Simulation summary

| Crystal | Symmetry | Method | Remark | Ballistic-limit conductance per cross-sectional area, current crossing the (001) plane [×10¹⁵ S/m²] | Ballistic-limit conductance per cross-sectional area, current crossing the (100) plane [×10¹⁵ S/m²] | Ballistic-limit conductance per cross-sectional area, current crossing the (110) plane [×10¹⁵ S/m²] | Ballistic-limit conductance per cross-sectional area, current crossing the (101) plane [×10¹⁵ S/m²] | Ballistic-limit conductance per cross-sectional area, current crossing the (111) plane [×10¹⁵ S/m²] | Direction-averaged specific Sharvin conductance [×10¹⁵ S/m²] |
|---|---|---|---|---|---|---|---|---|---|
| Sc2RuIn | P4/mmm | TASK | not checked against measurements | 0.477 | 0.294 | 0.337 | 0.374 | 0.379 | 0.408 |